gaseous GaMe2(NC4H8), name: dimethyl(pyrrolidino)gallium by ωB97M-V//ωB97X-D3(BJ) → vertical ionization energy 7.79 eV
gaseous HfF4(OH2), name: aquatetrafluorohafnium by B2GP-PLYP-D3(BJ)//ωB97X-D3(BJ) (remark: not checked against measurements) → vertical ionization energy 14.24 eV, vertical electron affinity 0.13 eV, adiabatic electron affinity (anion is a weakly bound complex of fragments) 0.11 eV, VDE (anion optimizes to a loose complex of fragments) 2.62 eV
gaseous InHMe, name: hydrido(methyl)indium by ωB97M-V//ωB97X-D3(BJ) (remark: not checked against measurements) → vertical ionization energy 7.18 eV, adiabatic IP 6.21 eV, vertical electron affinity 0.81 eV, adiabatic electron affinity 1.26 eV, VDE (anion) 1.54 eV
gaseous InMe2(SiMe3), name: dimethyl(trimethylsilyl)indium by r2SCAN-D4//ωB97X-D3(BJ) (remark: not checked against measurements) → vertical ionization energy 7.73 eV, adiabatic IP 6.97 eV, adiabatic electron affinity 0.56 eV, VDE (anion) 1.17 eV
gaseous SiF2(SH), name: difluoro(sulfanyl)silicon by r2SCAN-D4//ωB97X-D3(BJ) (remark: not checked against measurements) → vertical ionization energy 9.27 eV, adiabatic IP 8.03 eV, vertical electron affinity 1.27 eV, adiabatic electron affinity 2.11 eV, VDE (anion) 2.76 eV
gaseous SiH2(iBu), name: dihydrido(isobutyl)silicon by CCSD(T)//ωB97X-D3(BJ) (remark: not checked against measurements) → vertical ionization energy 7.91 eV, adiabatic IP 6.78 eV, vertical electron affinity 0.65 eV, VDE (anion) 1.75 eV
gaseous SiMe3(SMe), name: (methanethiolato)trimethylsilane by r2SCAN-D4//ωB97X-D3(BJ) (remark: not checked against measurements) → vertical ionization energy 8.39 eV, adiabatic IP 8.15 eV
gaseous GeF, name: fluorogermylidyne radical by ωB97M-V//ωB97X-D3(BJ) (remark: not checked against measurements) → vertical ionization energy 7.52 eV, adiabatic IP 7.43 eV, vertical electron affinity 0.81 eV, adiabatic electron affinity 0.90 eV, VDE (anion) 0.98 eV